Simulation summary

rev-vdW-DF2 gives monoclinic Ge8SSe7 [Pm] an a-axis lattice constant of 4.392 Å, a cell parameter along the b axis of 7.728 Å, a cell parameter along the c axis of 10.98 Å and a cell angle beta (conventional cell) of 90.19 deg.